Relaxed structures from a DFT study of these cases:
- an O vacancy with added OH near the interface of SiO2 on Si(001) (model 2)
- an O vacancy near the interface of SiO2 on Si(001) (model 2)

They can include metastable forms and reference structures, such as a clean host or a free molecule. Learned potentials proposed many of the starting structures, and made any amorphous part.

A periodic cell (H7O84Si167, net moment 1 μB), relaxed in r2SCAN:
258
Lattice="12.1738 0 0 0 12.1738 0 0.0833 -0.0539 29.9199" pbc="T T T"
H 12.127 8.19 0.054
Si 9.067 6.952 0.192
Si 7.024 10.75 0.541
Si 4.114 5.257 0.661
O 7.853 7.935 0.66
Si 0.935 0.413 0.809
O 8.609 5.575 0.91
H 3.522 1.241 1.123
Si 10.058 3.015 1.087
O 3.874 6.809 1.055
Si 11.162 7.762 1.082
O 2.044 11.428 1.141
Si 4.909 1.766 1.218
Si 0.022 4.103 1.216
Si 10.908 11.65 1.255
Si 7.317 8.845 1.937
O 2.987 9.109 1.884
Si 6.145 0.06 2.212
Si 8.733 4.602 2.225
Si 1.132 2.341 2.293
Si 4.738 3.768 2.366
Si 3.542 7.658 2.411
Si 9.919 1.157 2.478
Si 12.054 6.077 2.457
Si 10.992 9.661 2.462
Si 2.512 10.573 2.454
Si 6.738 4.287 3.532
Si 5.587 8.011 3.508
Si 7.926 0.672 3.635
Si 9.03 9.2 3.62
Si 4.35 11.508 3.616
Si 2.955 3.017 3.676
Si 1.794 6.688 3.7
Si 10.271 5.473 3.816
Si 0.633 10.233 3.827
Si 11.644 1.823 3.871
Si 6.129 6.14 4.9
Si 3.675 1.177 4.976
Si 7.306 2.491 4.989
Si 2.39 4.851 5.048
Si 9.638 7.363 5.045
Si 4.937 9.726 5.018
Si 8.488 11.006 5.019
Si 0.043 12.119 5.129
Si 10.968 3.669 5.154
Si 1.221 8.442 5.168
Si 4.288 5.493 6.309
Si 1.889 0.579 6.418
Si 5.484 1.846 6.351
Si 9.108 3.05 6.425
Si 7.856 6.721 6.409
Si 11.499 7.904 6.435
Si 3.101 9.109 6.407
Si 6.7 10.376 6.409
Si 10.329 11.558 6.409
Si 0.614 4.286 6.483
Si 6.09 0.029 7.744
Si 4.878 3.675 7.72
Si 3.679 7.286 7.748
Si 9.732 1.214 7.769
Si 1.246 2.416 7.771
Si 8.498 4.889 7.768
Si 12.14 6.105 7.818
Si 7.281 8.551 7.777
Si 10.936 9.747 7.786
Si 2.478 10.938 7.778
Si 7.911 0.607 9.12
Si 11.581 1.801 9.123
Si 3.061 3.057 9.119
Si 6.684 4.268 9.131
Si 1.831 6.733 9.123
Si 5.464 7.932 9.136
Si 9.11 9.147 9.137
Si 0.617 10.355 9.122
Si 4.283 11.597 9.128
Si 10.317 5.478 9.157
Si 12.195 -0.013 10.519
Si 3.656 1.229 10.506
Si 7.274 2.411 10.48
Si 10.944 3.622 10.473
Si 2.438 4.894 10.461
Si 6.097 6.115 10.486
Si 9.722 7.333 10.493
Si 1.22 8.553 10.51
Si 4.865 9.776 10.488
Si 8.534 10.98 10.507
Si 9.113 2.976 11.816
Si 0.602 4.277 11.801
Si 4.266 5.504 11.825
Si 6.691 10.391 11.834
Si 1.847 0.602 11.896
Si 5.463 1.826 11.89
Si 7.912 6.744 11.861
Si 11.538 7.953 11.857
Si 3.039 9.211 11.867
Si 10.373 11.55 11.896
Si 8.499 4.829 13.099
Si 12.118 6.091 13.148
Si 3.677 7.358 13.144
Si 9.737 1.193 13.25
Si 1.242 2.482 13.174
Si 4.874 3.694 13.213
Si 7.34 8.623 13.21
Si 10.977 9.74 13.317
Si 2.427 10.968 13.349
Si 6.034 12.146 13.256
Si 1.791 6.78 14.396
Si 11.606 1.906 14.534
Si 6.738 4.28 14.539
Si 10.272 5.415 14.481
Si 5.51 7.977 14.504
Si 7.875 0.53 14.585
Si 3.049 3.095 14.563
Si 9.123 9.192 14.686
Si 4.27 11.526 14.742
Si 0.593 10.361 14.758
Si 7.41 2.442 15.842
Si 2.492 5.05 15.768
Si 6.349 6.222 15.812
Si 9.381 7.131 15.816
Si 12.138 0.153 15.982
Si 3.685 1.303 15.965
Si 11.02 3.71 15.956
Si 1.132 8.375 16.006
Si 4.843 9.587 16.104
Si 8.482 10.995 16.145
O 7.865 6.683 16.428
Si 4.228 6.067 17.031
Si 11.492 7.1 17
Si 10.101 0.277 17.221
Si 5.592 2 17.211
Si 9.347 2.597 17.197
Si 0.567 4.956 17.2
Si 1.792 0.885 17.282
Si 3.203 8.245 17.303
Si 6.73 9.973 17.525
O 5.402 3.389 18.04
H 2.158 11.989 18.245
O 6.02 0.883 18.309
Si 1.484 2.967 18.422
O 11.318 7.476 18.616
O 9.063 3.301 18.673
Si 4.285 4.394 18.655
O 0.982 5.445 18.782
O 10.419 9.959 18.775
O 2.96 3.48 18.896
O 3.011 8.56 18.91
Si 6.002 11.606 19.013
H 0.397 6.092 19.202
Si 7.263 8.4 19.334
Si 10.621 11.5 19.268
O 8.842 7.959 19.409
Si 10.369 8.494 19.441
O 6.301 7.072 19.463
O 4.511 11.351 19.606
O 0.552 2.779 19.734
O 12.143 11.714 19.819
O 4.838 4.921 20.082
Si 8.936 3.096 20.274
O 7.019 11.621 20.276
Si 2.974 8.328 20.514
O 9.64 11.823 20.526
O 8.052 1.79 20.588
Si 5.403 6.335 20.621
H 6.978 9.171 20.564
O 2.365 0.03 20.844
O 10.394 2.84 20.907
O 11.036 8.656 20.898
Si 8.208 0.24 21.013
O 8.254 4.373 21.002
O 4.125 7.276 20.979
O 1.481 7.888 20.965
Si 3.681 11.261 20.986
Si 11.974 2.715 21.155
O 3.263 9.729 21.248
Si 0.784 12.094 21.175
Si 12.217 7.903 21.713
O 0.2 1.289 21.801
O 11.724 6.365 21.769
O 6.338 5.949 21.895
O 0.206 3.859 22.204
O 4.605 11.714 22.225
Si 7.336 4.727 22.301
O 0.639 10.937 22.269
H 8.103 0.074 22.463
O 6.552 3.374 22.744
Si 12.028 5.262 22.902
O 0.085 8.61 23.175
O 8.229 5.178 23.582
Si 12.209 10.191 23.55
O 1.139 5.783 23.71
Si 4.598 -0.007 23.771
O 4.932 1.565 23.785
O 10.703 10.743 23.783
O 10.808 5.231 23.943
Si 6.094 2.621 24.105
O 3.132 11.873 24.39
Si 9.428 4.755 24.593
O 5.707 11.399 24.644
O 9.547 3.144 24.727
O 7.32 1.829 24.827
O 8.202 10.618 24.77
O 5.589 6.351 24.946
O 6.305 8.876 24.945
O 0.955 10.469 24.861
O 3.226 5.201 25.009
Si 9.72 11.078 25.025
O 5.493 3.739 25.093
O 9.654 0.517 25.244
Si 1.642 5.397 25.181
Si 8.821 1.894 25.444
Si 6.723 10.381 25.353
Si 4.734 5.09 25.497
Si 2.378 10.954 25.477
O 0.959 3.975 25.604
Si 6.043 7.593 25.873
O 3.304 9.688 25.878
O 9.223 5.447 26.05
O 1.278 6.618 26.188
O 10.306 10.159 26.217
O 2.912 2.455 26.533
O 7.39 7.235 26.69
O 0.449 1.553 26.812
Si 1.376 2.907 26.759
O 4.865 7.903 26.939
O 2.143 11.747 26.864
O 8.752 2.225 27.022
O 6.675 10.526 26.985
O 4.725 5.159 27.114
H 3.621 2.638 27.159
Si 8.289 6.016 27.249
Si 3.732 8.989 27.285
O 12.02 8.498 27.493
Si 1.092 7.425 27.583
Si 11.126 9.867 27.567
Si 0.901 0.225 27.66
O 7.308 4.811 27.739
O 12.001 11.207 27.841
O 2.428 8.285 27.931
O 5.437 2.916 28.074
O 1.158 3.686 28.142
Si 5.774 4.509 28.143
O 5.506 0.292 28.261
O 4.411 10.056 28.311
Si 5.83 10.864 28.357
O 9.281 0.151 28.493
Si 8.87 1.719 28.537
O 9.151 6.591 28.502
O 0.913 6.272 28.724
O 10.003 9.784 28.759
Si 5.861 1.674 29.04
O 1.277 0.735 29.156
O 7.454 1.816 29.305
Si 1.314 4.785 29.295
O 9.873 2.651 29.396
O 5.498 5.13 29.602
Si 9.391 11.093 29.582
O 2.885 4.732 29.75

A periodic cell (H7O84Si167, charge -1), relaxed in r2SCAN:
258
Lattice="12.1738 0 0 0 12.1738 0 0.0833 -0.0539 29.9199" pbc="T T T"
H 12.11 8.184 0.043
Si 9.057 6.953 0.198
Si 7.022 10.755 0.535
O 7.842 7.941 0.648
Si 4.093 5.251 0.666
Si 0.93 0.417 0.81
O 8.591 5.581 0.92
O 3.849 6.803 1.05
H 3.522 1.235 1.108
Si 10.048 3.014 1.081
Si 11.154 7.76 1.081
O 2.038 11.428 1.132
Si 4.907 1.764 1.214
Si 0.012 4.1 1.213
Si 10.903 11.651 1.247
Si 7.309 8.848 1.932
O 2.976 9.106 1.874
Si 6.14 0.058 2.208
Si 8.724 4.597 2.225
Si 1.126 2.34 2.292
Si 4.728 3.762 2.366
Si 3.53 7.657 2.408
Si 2.504 10.57 2.447
Si 9.913 1.155 2.471
Si 12.046 6.073 2.454
Si 10.985 9.662 2.454
Si 6.731 4.28 3.529
Si 5.579 8.008 3.496
Si 7.923 0.668 3.629
Si 9.024 9.195 3.612
Si 4.343 11.502 3.609
Si 2.948 3.009 3.677
Si 1.786 6.682 3.698
Si 10.264 5.464 3.813
Si 0.626 10.229 3.82
Si 11.638 1.817 3.868
Si 6.122 6.136 4.889
Si 3.669 1.168 4.973
Si 7.301 2.484 4.985
Si 2.382 4.845 5.045
Si 9.631 7.357 5.037
Si 4.93 9.72 5.009
Si 8.484 11 5.012
Si 0.04 12.112 5.125
Si 10.964 3.661 5.15
Si 1.211 8.437 5.161
Si 5.481 1.836 6.346
Si 4.283 5.489 6.299
Si 1.886 0.566 6.417
Si 9.105 3.04 6.421
Si 7.849 6.713 6.398
Si 11.491 7.896 6.428
Si 3.093 9.101 6.397
Si 6.696 10.367 6.399
Si 10.325 11.548 6.402
Si 0.608 4.275 6.481
Si 6.089 0.018 7.737
Si 4.876 3.67 7.706
Si 3.67 7.279 7.738
Si 9.728 1.202 7.763
Si 1.24 2.403 7.768
Si 8.495 4.881 7.758
Si 12.133 6.097 7.811
Si 7.274 8.541 7.764
Si 10.929 9.737 7.779
Si 2.477 10.923 7.776
Si 7.911 0.589 9.116
Si 11.575 1.784 9.122
Si 3.062 3.05 9.103
Si 6.682 4.258 9.117
Si 1.822 6.727 9.114
Si 5.457 7.924 9.122
Si 9.101 9.131 9.127
Si 0.612 10.339 9.116
Si 4.29 11.575 9.123
Si 10.311 5.471 9.151
Si 2.432 4.884 10.443
Si 3.655 1.217 10.479
Si 7.272 2.399 10.464
Si 10.939 3.612 10.463
Si 6.092 6.107 10.465
Si 9.721 7.327 10.489
Si 1.214 8.543 10.509
Si 4.873 9.756 10.493
Si 8.528 10.956 10.503
Si 12.186 12.14 10.517
Si 9.107 2.967 11.804
Si 0.595 4.278 11.787
Si 4.261 5.5 11.797
Si 7.902 6.736 11.844
Si 1.854 0.588 11.868
Si 5.461 1.8 11.865
Si 11.533 7.945 11.863
Si 3.039 9.2 11.858
Si 6.705 10.355 11.855
Si 10.367 11.497 11.896
Si 1.235 2.467 13.133
Si 8.487 4.829 13.079
Si 12.122 6.086 13.148
Si 3.66 7.34 13.127
Si 9.713 1.153 13.209
Si 4.859 3.674 13.164
Si 7.379 8.588 13.248
Si 6.017 12.125 13.249
Si 2.416 10.964 13.332
Si 10.999 9.717 13.361
Si 1.769 6.846 14.399
Si 11.592 1.834 14.462
Si 3.038 3.097 14.518
Si 6.71 4.264 14.492
Si 10.251 5.422 14.456
Si 5.499 7.966 14.479
Si 7.865 0.494 14.566
Si 4.249 11.516 14.738
Si 9.181 9.1 14.769
Si 0.654 10.305 14.786
Si 2.44 5.057 15.688
Si 7.362 2.419 15.797
Si 10.954 3.63 15.822
Si 6.288 6.188 15.779
Si 3.642 1.313 15.945
Si 12.171 0.142 15.962
Si 9.375 7.016 15.961
Si 1.022 8.316 16.067
Si 4.833 9.569 16.09
Si 8.495 10.962 16.132
O 7.791 6.597 16.427
Si 0.472 4.755 17.009
Si 4.167 6.085 16.979
Si 9.297 2.505 17.141
Si 10.117 0.248 17.174
Si 5.545 1.999 17.179
Si 3.14 8.27 17.232
Si 1.742 1.045 17.306
Si 6.731 9.971 17.491
Si 10.994 6.402 17.676
O 5.291 3.363 18.031
H 2.119 0.003 18.295
O 6.035 0.896 18.271
Si 1.389 3.166 18.447
H 9.463 4.851 18.42
Si 4.255 4.46 18.626
O 8.911 3.108 18.66
O 10.111 5.488 18.732
O 11.43 7.591 18.713
O 10.518 10.045 18.789
O 3.009 8.573 18.865
O 2.855 3.703 18.953
Si 6.003 11.613 18.963
Si 7.303 8.457 19.333
Si 10.651 11.587 19.266
O 6.398 7.085 19.433
O 8.901 8.124 19.47
Si 10.452 8.601 19.49
O 4.516 11.401 19.585
O 0.521 2.968 19.802
O 12.156 11.859 19.837
O 4.888 4.97 20.031
O 7.034 11.595 20.216
Si 8.87 3.017 20.287
Si 3 8.358 20.463
O 9.647 11.878 20.517
Si 5.457 6.38 20.57
H 6.923 9.195 20.557
O 7.969 1.762 20.733
O 2.396 0.095 20.865
O 10.34 2.745 20.874
O 4.189 7.338 20.921
Si 8.187 0.189 21.026
O 8.228 4.338 20.974
O 1.538 7.878 20.977
O 11.113 8.8 20.953
Si 3.694 11.297 20.965
Si 0.812 0.014 21.192
Si 11.914 2.773 21.182
O 3.256 9.769 21.202
Si 0.1 7.965 21.715
O 0.25 1.384 21.833
O 11.699 6.461 21.815
O 6.365 5.986 21.868
O 4.627 11.712 22.219
O 12.197 3.916 22.266
Si 7.331 4.743 22.271
O 0.655 11.027 22.282
H 8.072 12.082 22.458
O 6.506 3.424 22.741
Si 11.973 5.35 22.935
O 0.19 8.669 23.186
Si 12.237 10.244 23.544
O 8.239 5.176 23.551
O 1.14 5.792 23.705
Si 4.618 -0.001 23.759
O 4.952 1.57 23.781
O 10.71 10.747 23.77
O 10.794 5.365 24.027
Si 6.097 2.645 24.095
O 3.155 11.896 24.393
Si 9.418 4.792 24.597
O 5.722 11.402 24.641
O 9.585 3.18 24.719
O 7.349 1.87 24.792
O 8.214 10.624 24.782
O 0.948 10.549 24.877
O 3.228 5.204 25
O 5.597 6.346 24.953
O 6.316 8.876 24.95
Si 9.733 11.096 25.01
O 5.49 3.734 25.115
O 9.667 0.539 25.211
Si 1.643 5.402 25.172
Si 8.847 1.923 25.417
Si 6.732 10.384 25.353
Si 4.732 5.091 25.5
Si 2.386 10.993 25.482
O 0.957 3.98 25.596
Si 6.032 7.598 25.877
O 3.289 9.708 25.877
O 9.164 5.45 26.059
O 1.285 6.618 26.188
O 10.323 10.193 26.212
O 2.908 2.476 26.53
O 7.357 7.245 26.731
O 0.447 1.557 26.81
Si 1.369 2.915 26.753
O 4.836 7.908 26.919
O 2.17 11.78 26.877
O 8.769 2.235 27.001
O 6.674 10.527 26.986
O 4.709 5.167 27.117
H 3.613 2.634 27.168
Si 8.257 6.018 27.27
Si 3.716 9.002 27.279
O 12.013 8.499 27.482
Si 1.087 7.428 27.579
Si 11.134 9.878 27.56
Si 0.911 0.236 27.664
O 7.286 4.808 27.761
O 12.026 11.204 27.848
O 2.415 8.299 27.931
O 5.407 2.917 28.076
O 1.138 3.692 28.135
Si 5.749 4.509 28.15
O 5.497 0.293 28.254
O 4.408 10.057 28.308
Si 5.827 10.866 28.355
O 9.28 0.159 28.479
Si 8.87 1.727 28.516
O 9.141 6.584 28.51
O 0.909 6.277 28.722
O 10.004 9.794 28.745
Si 5.852 1.674 29.033
O 1.275 0.754 29.159
O 7.448 1.826 29.272
Si 1.3 4.786 29.292
O 9.866 2.655 29.386
O 5.477 5.128 29.609
Si 9.389 11.1 29.57
O 2.87 4.722 29.746

A periodic cell (H7O84Si167, net moment 1 μB), relaxed in r2SCAN:
258
Lattice="12.1738 0 0 0 12.1738 0 0.0833 -0.0539 29.9199" pbc="T T T"
H 12.107 8.181 0.043
Si 9.052 6.956 0.204
Si 7.017 10.756 0.531
Si 4.085 5.251 0.664
O 7.837 7.945 0.652
Si 0.927 0.417 0.802
O 8.583 5.586 0.929
H 3.518 1.235 1.111
Si 10.043 3.016 1.079
O 3.839 6.802 1.051
Si 11.15 7.761 1.081
O 2.033 11.429 1.132
Si 4.903 1.765 1.211
Si 0.007 4.102 1.209
Si 10.899 11.652 1.243
Si 7.302 8.852 1.931
O 2.97 9.107 1.878
Si 6.137 0.06 2.205
Si 8.718 4.596 2.227
Si 1.12 2.341 2.286
Si 4.722 3.763 2.364
Si 3.523 7.656 2.407
Si 2.499 10.572 2.446
Si 9.909 1.156 2.469
Si 12.04 6.073 2.453
Si 10.981 9.664 2.452
Si 6.723 4.279 3.529
Si 5.573 8.008 3.494
Si 7.918 0.669 3.627
Si 9.019 9.198 3.61
Si 4.34 11.504 3.606
Si 2.942 3.01 3.672
Si 1.779 6.682 3.697
Si 10.259 5.464 3.813
Si 0.621 10.231 3.818
Si 11.634 1.818 3.864
Si 6.116 6.136 4.887
Si 3.664 1.169 4.969
Si 7.295 2.485 4.983
Si 2.376 4.844 5.042
Si 9.625 7.359 5.033
Si 4.923 9.721 5.006
Si 8.479 11.002 5.009
Si 10.959 3.661 5.148
Si 0.034 12.113 5.122
Si 1.205 8.439 5.159
Si 5.474 1.837 6.343
Si 4.276 5.489 6.296
Si 1.881 0.568 6.413
Si 9.099 3.041 6.418
Si 7.843 6.714 6.395
Si 11.484 7.898 6.424
Si 3.086 9.103 6.392
Si 6.689 10.368 6.393
Si 10.32 11.551 6.398
Si 0.602 4.276 6.478
Si 6.082 0.017 7.73
Si 4.867 3.671 7.703
Si 3.663 7.281 7.733
Si 9.722 1.203 7.761
Si 1.233 2.403 7.764
Si 8.489 4.883 7.754
Si 12.127 6.099 7.806
Si 7.267 8.542 7.759
Si 10.922 9.739 7.775
Si 2.471 10.925 7.771
Si 7.903 0.588 9.109
Si 11.569 1.786 9.119
Si 3.052 3.051 9.101
Si 6.675 4.258 9.111
Si 10.306 5.473 9.146
Si 1.816 6.728 9.108
Si 5.45 7.926 9.116
Si 9.093 9.133 9.121
Si 0.605 10.345 9.11
Si 4.283 11.577 9.117
Si 2.421 4.888 10.441
Si 3.65 1.217 10.474
Si 7.263 2.397 10.455
Si 10.932 3.614 10.459
Si 6.088 6.111 10.456
Si 9.713 7.329 10.482
Si 1.208 8.547 10.498
Si 4.872 9.76 10.488
Si 8.518 10.956 10.498
Si 12.178 12.14 10.517
Si 9.098 2.961 11.791
Si 0.586 4.278 11.787
Si 4.258 5.495 11.787
Si 7.896 6.735 11.836
Si 3.031 9.207 11.848
Si 1.845 0.599 11.865
Si 5.455 1.8 11.859
Si 11.528 7.953 11.851
Si 6.699 10.358 11.856
Si 10.354 11.503 11.893
Si 1.229 2.473 13.139
Si 8.466 4.818 13.059
Si 12.088 6.089 13.135
Si 3.674 7.35 13.105
Si 9.7 1.156 13.207
Si 4.851 3.67 13.159
Si 7.377 8.587 13.242
Si 6.015 12.131 13.248
Si 2.431 10.976 13.323
Si 10.973 9.713 13.353
Si 10.222 5.408 14.439
Si 1.78 6.791 14.355
Si 11.579 1.841 14.456
Si 3.038 3.094 14.521
Si 6.7 4.252 14.485
Si 5.502 7.962 14.476
Si 7.858 0.502 14.572
Si 4.251 11.529 14.745
Si 9.167 9.098 14.78
Si 0.612 10.399 14.755
Si 2.446 5.051 15.704
Si 7.351 2.423 15.809
Si 10.938 3.631 15.812
Si 6.279 6.174 15.766
Si 9.346 6.984 15.948
Si 1.354 8.47 15.916
Si 12.153 0.19 15.997
Si 3.638 1.319 15.96
Si 4.892 9.591 16.081
Si 8.5 10.976 16.136
O 7.773 6.582 16.431
Si 0.47 4.74 16.994
Si 4.188 6.066 16.989
Si 10.096 0.277 17.195
Si 5.542 1.993 17.198
Si 9.284 2.531 17.15
Si 1.745 1.06 17.331
Si 3.284 8.274 17.295
Si 6.762 9.98 17.508
Si 10.96 6.35 17.676
O 5.287 3.353 18.054
H 2.114 0.007 18.309
O 6.022 0.883 18.285
Si 1.388 3.181 18.478
O 11.478 7.649 18.521
H 9.531 4.808 18.579
O 8.929 3.157 18.669
Si 4.267 4.459 18.653
O 10.561 10.076 18.749
O 10.171 5.492 18.818
O 3.048 8.58 18.895
O 2.852 3.73 18.97
Si 5.993 11.603 18.982
Si 7.368 8.444 19.318
Si 10.646 11.607 19.276
O 6.437 7.092 19.435
O 8.97 8.1 19.358
Si 10.512 8.609 19.396
O 4.502 11.368 19.583
O 0.519 3.003 19.828
O 12.146 11.904 19.838
O 4.911 4.987 20.04
O 7.007 11.578 20.245
Si 8.876 2.997 20.298
Si 3.033 8.352 20.502
O 9.624 11.834 20.521
Si 5.501 6.389 20.583
H 7.067 9.18 20.563
O 7.958 1.74 20.685
O 2.396 0.087 20.856
O 10.343 2.678 20.864
O 4.243 7.355 20.938
O 11.177 8.753 20.856
Si 8.173 0.176 21.034
O 8.262 4.319 21.001
O 1.575 7.836 20.981
Si 3.694 11.294 20.978
Si 0.816 0.018 21.197
Si 11.91 2.766 21.205
O 3.254 9.767 21.236
Si 0.122 7.938 21.695
O 11.708 6.442 21.804
O 0.279 1.39 21.851
O 6.41 5.987 21.869
O 4.634 11.728 22.214
O 12.145 3.906 22.296
Si 7.353 4.733 22.292
O 0.641 11.014 22.261
H 8.067 12.109 22.472
O 6.511 3.42 22.738
Si 11.966 5.352 22.952
O 0.174 8.663 23.152
Si 12.231 10.236 23.531
O 8.247 5.166 23.575
O 1.146 5.785 23.7
Si 4.621 0.002 23.763
O 4.959 1.571 23.788
O 10.707 10.741 23.762
O 10.793 5.397 24.047
Si 6.106 2.644 24.1
O 3.153 11.89 24.381
Si 9.43 4.792 24.621
O 5.723 11.397 24.637
O 9.611 3.18 24.727
O 7.367 1.874 24.782
O 8.215 10.632 24.778
O 5.598 6.348 24.948
O 6.325 8.874 24.949
O 0.953 10.532 24.854
O 3.232 5.198 24.995
Si 9.736 11.095 25.008
O 5.503 3.738 25.115
O 9.68 0.538 25.206
Si 1.648 5.397 25.171
Si 8.863 1.923 25.417
Si 6.736 10.383 25.354
Si 4.736 5.091 25.499
Si 2.385 10.986 25.471
O 0.958 3.978 25.591
Si 6.035 7.597 25.876
O 3.29 9.705 25.869
O 9.172 5.442 26.081
O 1.287 6.616 26.183
O 10.327 10.188 26.206
O 2.905 2.475 26.531
O 7.359 7.239 26.73
O 0.442 1.556 26.806
Si 1.365 2.913 26.751
O 4.839 7.91 26.916
O 2.16 11.776 26.862
O 8.771 2.233 26.999
O 6.674 10.529 26.985
O 4.712 5.171 27.116
H 3.606 2.629 27.173
Si 8.256 6.017 27.282
Si 3.716 9 27.273
O 12.013 8.497 27.479
Si 1.087 7.426 27.574
Si 11.133 9.875 27.558
Si 0.906 0.234 27.657
O 7.285 4.806 27.772
O 12.022 11.202 27.846
O 2.415 8.297 27.925
O 5.402 2.919 28.077
O 1.129 3.691 28.133
Si 5.747 4.511 28.152
O 5.491 0.294 28.251
O 4.404 10.058 28.303
Si 5.822 10.867 28.351
O 9.278 0.157 28.477
Si 8.867 1.725 28.515
O 9.139 6.588 28.519
O 0.907 6.277 28.719
O 10.001 9.792 28.742
Si 5.849 1.674 29.03
O 1.276 0.749 29.153
O 7.444 1.823 29.27
Si 1.295 4.786 29.287
O 9.862 2.654 29.387
O 5.471 5.129 29.611
Si 9.385 11.098 29.565
O 2.864 4.718 29.746
